Simulation summary

MgMo5Zn4Al10 (space group I4/m), (121) surface by DFT (r2SCAN) → surface energy 2.1 J/m^2
orthorhombic CdMgO4Pt (space group Imma) by the study of doping limits (r2SCAN, against HSE06's band edges) → E_F − E_V at the p-type doping limit 0.69 eV, n-type pinning energy below the CBM 0.64 eV, doping limit (lesser of n-type and p-type) 0.64 eV
trigonal BaCsHf6N9 (space group P312) by DFT (r2SCAN) → volume 15 Å³ per atom
tetragonal Pt2ScZr2 (space group I4/mmm) by DFT (r2SCAN) → density 10.78 g/cc, signed distance to the hull of all other phases (positive above) 86 meV/atom, cohesive energy (E_coh) 6.34 eV per atom, D(E_F) 0.53 per eV per atom
rhombohedral Al3Ga5O14Pd (space group R3) by DD-r2SCANH with spin-orbit coupling → calculated energy band gap 2.9 eV
rhombohedral Au3Sr2 (space group R-3m) by a learned potential, on slabs that it relaxed and DFT didn't → ⟨γ⟩_Wulff (MLIP-relaxed slabs, not DFT-relaxed) 0.56 J/m^2, relative area of the predominant {hkl} family on the equilibrium crystal shape (ECS), from MLIP-optimized slabs without DFT reoptimization 46 %, Wulff shape flatness (MLIP-relaxed slabs, no DFT relaxation) 2.61, elongation of the Wulff polyhedron based on surface slabs relaxed by a machine-learned force field instead of DFT 1, ECS sphericity from MLFF-relaxed slabs without DFT relaxation 0.82
tetragonal BaSi2Zn2 (space group I4/mmm) by DFT (r2SCAN) → volume 20 Å³ per atom
trigonal Au2Rh3Sc (space group P-3m1) by DFT (r2SCAN) → E_form -0.4 eV per atom
orthorhombic F7RhSn (space group C222_1) by hybrid DFT (HSE06) → calculated minimum direct band gap 3.49 eV
tetragonal Al2InZr (space group P4/mmm) by DFT (r2SCAN) → density 5.76 g/cc, signed distance to the hull of all other phases (positive above) 103 meV/atom, cohesive energy (E_coh) 4.18 eV per atom, D(E_F) 0.51 per eV per atom
cubic Ni6RuZn (space group Fm-3m) by DFT (r2SCAN) → magnetic moment 0.7 μB/atom
Ni6OsZn (space group Fm-3m) by DFT (r2SCAN) → E_form 0.0 eV per atom